crystal, symmetry, case, functional, remark, maximum zone-center phonon frequency (no LO-TO splitting) [cm^-1]
AgZnVO4, #82, -0.8% (100) biaxial strain, HSE06, without LO-TO splitting, 891
Ti6Ga2P, #189, -, PET-OMat-S (machine-learned potential), without LO-TO splitting, 428
Tl2SnMg2Te4, C2/m, -, HSE06, without LO-TO splitting, 276
Ga2AlSb3, #119, +2.4% uniaxial deformation along [100], r²SCAN, without LO-TO splitting, 327
Li4SrSb2, #166, +1.5% [1-100]/[0001] shear strain, r²SCAN, without LO-TO splitting, 388
ordered ZnS0.25Te0.75, #12, -, PET-OMat-S (machine-learned potential), without LO-TO splitting, 191
ordered Ba0.5Sr0.5Te, #160, -, PBEsol, without LO-TO splitting, 142
RbK3Na4S4, #107, +1.8% [100]/[001] shear strain, PBEsol, without LO-TO splitting, 240